Computed values

Q: What does PBE give for Cu₂Li₃Zn₃ (space group P4mm)?
A: The mass density is 5.156 g/cc, the mean NN distance is 2.592 Å, the length of lattice vector a is 4.290 Å, the c-axis length is 6.021 Å and the average Cu-site bond length (13 nearest neighbors) is 2.768 Å.

Q: What does PBEsol give for Li₂Na₂OSe (space group R3m)?
A: The mass density is 2.592 g/cc, the mean NN distance is 2.298 Å, the length of lattice vector a is 4.228 Å, the c-axis length is 19.23 Å and the average Se-site bond length (8 nearest neighbors) is 2.682 Å.

Task: estimate the PBEsol result for ordered MgSe₀.₈Te₀.₂ (space group I4̄m2).
Answer: mass density 3.414 g/cc, mean NN distance 2.598 Å, length of lattice vector a 4.279 Å, c-axis length 30.02 Å and average Mg-site bond length (4 nearest neighbors) 2.615 Å

Q: What does PBEsol give for CGeSi₁₄ (space group P4̄2m)?
A: The mass density is 2.657 g/cc, the mean NN distance is 2.221 Å, the length of lattice vector a is 5.312 Å, the c-axis length is 10.58 Å and the average C-site bond length (4 nearest neighbors) is 1.988 Å.

Task: estimate the PBE result for ordered ZnSe₀.₅Te₀.₅ (space group Pmc2₁).
Answer: mass density 5.324 g/cc and mean NN distance 2.533 Å

Q: What does LDA give for titania (TiO₂) (space group Fd3̄m) (+2.25% biaxial strain in the (001) plane)?
A: The mass density is 1.847 g/cc, the mean NN distance is 1.801 Å, the smallest first-neighbour distance of oxygen is 1.801 Å, the longest O bond length in the first coordination shell is 1.801 Å and the out-of-plane strain ε_⊥ for the (001) orientation is -3.612 %.
When unstrained TiO2 (phase not stated) is measured, the density is 4170 kg/m³ (rhombic form).

Task: estimate the r²SCAN result for Mg2SSe (space group R3m).
Answer: mass density 2.724 g/cc and mean NN distance 2.480 Å

Task: estimate the PBEsol result for ordered Hf₀.₂₅Ti₀.₇₅O₂ (space group P4̄m2).
Answer: mass density 6.238 g/cc, mean NN distance 1.933 Å, length of lattice vector a 3.419 Å, c-axis length 10.25 Å and average Ti-site bond length (4 nearest neighbors) 1.917 Å

Task: estimate the PBE result for Hf₂InN₅Y₂ (space group R3̄m).
Answer: mass density 8.268 g/cc, mean NN distance 2.350 Å, length of lattice vector a 3.346 Å, c-axis length 44.72 Å and average Y-site bond length (6 nearest neighbors) 2.403 Å

Task: estimate the LDA result for ordered Si₀.₅Sn₀.₅ (space group Pmma).
Answer: mass density 4.661 g/cc, mean NN distance 2.496 Å, length of lattice vector a 4.144 Å, b-axis length 4.221 Å, c-axis length 5.979 Å and average Sn-site bond length (4 nearest neighbors) 2.655 Å

Q: What does PBE give for Cu₂Fe (space group Fm3̄m)?
A: The mass density is 6.932 g/cc, the mean NN distance is 2.423 Å, the length of lattice vector a is 5.597 Å and the average Fe-site bond length (8 nearest neighbors) is 2.423 Å.

Task: estimate the PBE result for mercuric sulfate (HgSO₄) (space group F4̄3m).
Answer: mass density 3.200 g/cc, mean NN distance 1.604 Å, length of lattice vector a 8.507 Å and average Hg-site bond length (4 nearest neighbors) 2.199 Å
Experiment gives HgSO4 (orthorhombic, Pmn21) a density of 6.47 g/cm³ (298 K).

Q: What does rev-vdW-DF2 give for Au₂CRh₂Te (space group P4mm)?
A: The mass density is 11.56 g/cc, the mean NN distance is 2.317 Å, the length of lattice vector a is 3.680 Å, the c-axis length is 7.843 Å and the average distance from the Te site to the atoms in its nearest-neighbour shell is 2.545 Å.

Task: estimate the PBEsol result for ZrTaCu2 (space group P4mm).
Answer: mass density 10.56 g/cc, mean NN distance 2.693 Å, length of lattice vector a 4.458 Å, c-axis length 9.476 Å and average distance from the Ta site to the atoms in its nearest-neighbour shell 2.775 Å

Task: estimate the PBEsol result for tin (Sn) (space group P6₃/mmc).
Answer: mass density 5.657 g/cc, mean NN distance 2.824 Å, length of lattice vector a 4.616 Å, c-axis length 15.10 Å and average Sn-site bond length (4 nearest neighbors) 2.829 Å
When Sn (white tin, I41/amd) is measured, the density is 7.3 g/cm³ (293 K).

Task: estimate the r²SCAN result for Nb6PtAu (space group Pm-3) (-2.4% biaxial strain in the (001) plane).
Answer: mass density 11.66 g/cc, mean NN distance 2.602 Å, smallest first-neighbour distance of platinum 2.826 Å, longest Pt bond length in the first coordination shell 2.911 Å and out-of-plane strain ε_⊥ for the (001) orientation 1.462 %

Q: What does PBE give for Al₂As₂In₂NSb (space group Pmm2)?
A: The mass density is 5.015 g/cc, the mean NN distance is 2.351 Å, the length of lattice vector a is 3.956 Å, the b-axis length is 8.344 Å, the c-axis length is 5.709 Å and the average N-site bond length (4 nearest neighbors) is 2.192 Å.

Q: What does rev-vdW-DF2 give for O₂SnZn (space group Cmc2₁) (at 1 GPa)?
A: The mass density is 6.595 g/cc, the mean NN distance is 2.038 Å and the average Zn-site bond length (2 nearest neighbors) is 2.033 Å.

Task: estimate the PBEsol result for Cd₃SeTe₂ (space group P3m1).
Answer: mass density 5.792 g/cc, mean NN distance 2.720 Å, length of lattice vector a 4.495 Å, c-axis length 22.00 Å and average Cd-site bond length (4 nearest neighbors) 2.754 Å

Task: estimate the PBEsol result for ordered CdS₀.₅Se₀.₅ (space group R3̄m).
Answer: mass density 6.657 g/cc, mean NN distance 2.747 Å, length of lattice vector a 3.894 Å, c-axis length 38.27 Å and average Cd-site bond length (6 nearest neighbors) 2.757 Å

Q: What does PBEsol give for ordered InAs₀.₂Sb₀.₈ (space group R3m)?
A: The mass density is 5.660 g/cc, the mean NN distance is 2.764 Å, the length of lattice vector a is 4.552 Å, the c-axis length is 55.72 Å and the average In-site bond length (4 nearest neighbors) is 2.788 Å.

Q: What does PBEsol give for β-Ge3N4 (space group P63/m)?
A: The mass density is 5.258 g/cc, the mean NN distance is 1.836 Å, the length of lattice vector a is 8.051 Å, the c-axis length is 3.082 Å and the shortest interatomic distance involving Ge is 1.834 Å.
When it is measured, a = 8.038, c = 3.074 Å (β). When Ge3N4 (rhombohedral, R-3) is measured, the density is 5.25 g/cm³ (pycnometry).

Q: What does PBEsol give for YHF2 (space group P4/mmm)?
A: The mass density is 2.683 g/cc, the mean NN distance is 2.142 Å, the length of lattice vector a is 4.314 Å, the c-axis length is 4.255 Å and the average Y-site bond length (6 nearest neighbors) is 2.147 Å.

Q: What does PBEsol give for AlGaIn₂P₄ (space group P3m1)?
A: The mass density is 4.108 g/cc, the mean NN distance is 2.409 Å, the length of lattice vector a is 3.993 Å, the c-axis length is 13.18 Å and the average P-site bond length (4 nearest neighbors) is 2.456 Å.

Task: estimate the PBE result for L10 CuNi.
Answer: mass density 8.939 g/cc, mean NN distance 2.509 Å, length of lattice vector a 2.509 Å, c-axis length 3.607 Å and average Ni-site bond length (12 nearest neighbors) 2.523 Å

Q: What does rev-vdW-DF2 give for germanium monoselenide (GeSe) (space group P6₃/mmc)?
A: The mass density is 5.486 g/cc, the mean NN distance is 2.846 Å, the length of lattice vector a is 3.906 Å, the c-axis length is 6.947 Å and the shortest interatomic distance involving Ge is 2.846 Å.
In the lab, GeSe (orthorhombic, Pnma) shows a density of 5.6 g/cm³ (298 K).

Task: estimate the PBE result for GaMg₁₄Sb (space group P6̄m2).
Answer: mass density 2.457 g/cc and average Ga-site bond length (12 nearest neighbors) 3.146 Å

Task: estimate the r²SCAN result for N₆Nb₃Ta₂V (space group P3m1) (P3m1 order with 5% unlike pairs).
Answer: mass density 10.22 g/cc, mean NN distance 2.195 Å, length of lattice vector a 2.921 Å and c-axis length 34.10 Å

Task: estimate the PBE result for BaSrRuPbO6 (space group I-4).
Answer: mass density 6.955 g/cc, mean NN distance 2.146 Å, length of lattice vector a 5.871 Å, c-axis length 8.715 Å and average Pb-site bond length (6 nearest neighbors) 2.354 Å

Q: What does PBEsol give for CdO₈SiSnZn₃ (space group R3m)?
A: The mass density is 6.188 g/cc, the mean NN distance is 1.893 Å, the length of lattice vector a is 6.069 Å, the c-axis length is 14.72 Å and the average Zn-site bond length (6 nearest neighbors) is 2.137 Å.

Task: estimate the PBEsol result for L12 Pt₃Sn (space group Pm3̄m).
Answer: mass density 18.18 g/cc, mean NN distance 2.833 Å, length of lattice vector a 4.006 Å and average Sn-site bond length (12 nearest neighbors) 2.833 Å
Measurements on Pt3Sn (Pm-3m) find a = 4.01 Å (L1_2, 298 K).

Q: What does PBE give for ordered Sn₀.₅Ge₀.₅Se₂ (space group Cmmm)?
A: The mass density is 5.271 g/cc, the mean NN distance is 2.629 Å, the length of lattice vector a is 8.994 Å, the b-axis length is 9.046 Å, the c-axis length is 3.929 Å and the average Se-site bond length (3 nearest neighbors) is 2.674 Å.